DFT results

CdMg6O7 (I4/mmm) by DFT-LDA -> electron band mass 0.41 m_e
Ti2Pt2GeSn (R3m) by DFT (PBEsol) -> electron band mass 0.57 m_e